{"formula": "bismuth-IV", "case": "+1% biaxial strain in the (100) plane, other dimensions held", "xc": "DFT (PBEsol)", "mean distance to the nearest neighbour [Å]": 3.300, "shortest distance from Bi to its first shell of neighbours [Å]": 3.265, "longest distance from Bi to its first shell of neighbours [Å]": 3.719}
{"formula": "wurtzite GaP", "sg": "P63mc", "xc": "PET-OMat-S (machine-learned potential)", "lowest optical phonon at the zone centre (negative if imaginary) [cm⁻¹]": 69.93}
{"formula": "tetragonal lead titanate", "case": "+2.4% biaxial strain in the (001) plane, other dimensions held", "xc": "GW (G0W0 from PBE)", "calculated band gap [eV]": 3.48}
{"formula": "Au10 Bi1 In1", "sg": "C2", "case": "-1.5% biaxial strain in the (100) plane", "xc": "DFT (PBE)", "calculated band gap [eV]": 0.00}